At the r2SCAN+rVV10 level, a surface As atom (bonded to 3 Ga, and to Si of the adsorbate; 0.3 Å below the adsorbate-free surface's top heavy atom) beside the adsorbed product of the step SiH3(NiPr2) → SiH3* + NiPr2* on clean (110) surface of GaAs (adsorbed at a surface density of 0.74 × 10¹⁴ per cm²) (remark: the product may have lower forms) shows a d_min(As–Ga) of 2.43 Å, a longest As–Ga bond length of 2.62 Å and an interatomic distance of the As-Si bond (substrate to adsorbate) of 2.35 Å.